Computed values

intermetallic LuCuAl (#189) was studied in PET-MAD-S 1.6 (machine-learned potential), where its formation energy equals -0.49 eV/atom.
CaMgSbI (#166) was studied in rVV10, where its formation energy equals -1.18 eV/atom.